| Formula | Symmetry | Case | Theory | Remark | Result |
|---|---|---|---|---|---|
| intermetallic AgGa₆ | P4/mmm | Al(Ga) (12-fold site), 1 in 24 | HSE06 | - | DOS within ~0.4 eV of EF 0.323 states/eV per atom |
| Sr4Li3AgTe4F4 | I-42m | - | PET-MAD-S 1.6 (machine-learned potential) | - | bulk modulus 45 GPa |
| tantalum aluminum germanide Ta₄AlGe | I422 | neutral Ta(Ge), 24-atom cell, from the pure elements | PBEsol | - | formation energy 3.5 eV |
| BiSb₃S₃Te₃ | Pm | freestanding sheet, 2 layers | rVV10 | doubtful | electron affinity χ 4.8 eV |